{"formula": "Sr2MgBiSb", "sg": "Cmc21", "xc": "r2SCAN+rVV10", "average QTAIM atomic volume of Sr [Å³]": 22.2, "average QTAIM atomic volume of Mg [Å³]": 8.5, "average QTAIM atomic volume of Bi [Å³]": 57.6, "average QTAIM atomic volume of Sb [Å³]": 62.6}
{"formula": "Y₂Pt", "sg": "C2/m", "xc": "DFT-r2SCAN", "average QTAIM atomic volume of Y [Å³]": 22.1, "average QTAIM atomic volume of Pt [Å³]": 34.7}
{"formula": "SrGe₃Se₄", "sg": "Pm", "xc": "r2SCAN+rVV10", "average QTAIM atomic volume of Sr [Å³]": 18.4, "average QTAIM atomic volume of Ge [Å³]": 20.1, "average QTAIM atomic volume of Se [Å³]": 29.6}
{"formula": "RbAgTe", "sg": "Pmma", "xc": "r2SCAN+rVV10", "average QTAIM atomic volume of Rb [Å³]": 29.6, "average QTAIM atomic volume of Ag [Å³]": 29.9, "average QTAIM atomic volume of Te [Å³]": 48.9}
{"formula": "CsCdPuCl₆", "sg": "Imma", "xc": "r2SCAN+U", "average QTAIM atomic volume of Cs [Å³]": 43.7, "average QTAIM atomic volume of Cd [Å³]": 15.9, "average QTAIM atomic volume of Pu [Å³]": 20.8, "average QTAIM atomic volume of Cl [Å³]": 34.4}
{"formula": "Bi₂Cu₄S₅", "sg": "R3̄m", "xc": "DFT-r2SCAN", "average QTAIM atomic volume of Bi [Å³]": 24.1, "average QTAIM atomic volume of Cu [Å³]": 13.0, "average QTAIM atomic volume of S [Å³]": 22.3}
{"formula": "Pu₄Sb₂AsN₂", "sg": "C2/m", "xc": "DFT-r2SCAN", "average QTAIM atomic volume of Pu [Å³]": 20.7, "average QTAIM atomic volume of Sb [Å³]": 36.0, "average QTAIM atomic volume of As [Å³]": 26.8, "average QTAIM atomic volume of N [Å³]": 13.4}
{"formula": "Ni3Pd3S8", "sg": "R-3m", "xc": "DFT-r2SCAN", "average QTAIM atomic volume of Ni [Å³]": 9.4, "average QTAIM atomic volume of Pd [Å³]": 17.6, "average QTAIM atomic volume of S [Å³]": 18.7}
{"formula": "Zr₄TaZn₃", "sg": "P4/mmm", "xc": "DFT-r2SCAN", "average QTAIM atomic volume of Zr [Å³]": 16.8, "average QTAIM atomic volume of Ta [Å³]": 24.8, "average QTAIM atomic volume of Zn [Å³]": 20.1}
{"formula": "BiNiIO₆", "sg": "P3̄1c", "xc": "DFT-r2SCAN", "average QTAIM atomic volume of Bi [Å³]": 17.8, "average QTAIM atomic volume of Ni [Å³]": 8.7, "average QTAIM atomic volume of I [Å³]": 8.6, "average QTAIM atomic volume of O [Å³]": 13.5}
{"formula": "Ti7As2S2", "sg": "Imm2", "xc": "DFT-r2SCAN", "average QTAIM atomic volume of Ti [Å³]": 12.1, "average QTAIM atomic volume of As [Å³]": 22.6, "average QTAIM atomic volume of S [Å³]": 19.3}
{"formula": "Li2B2Se5", "sg": "C2/c", "xc": "DFT-r2SCAN", "average QTAIM atomic volume of Li [Å³]": 3.9, "average QTAIM atomic volume of B [Å³]": 6.7, "average QTAIM atomic volume of Se [Å³]": 29.2}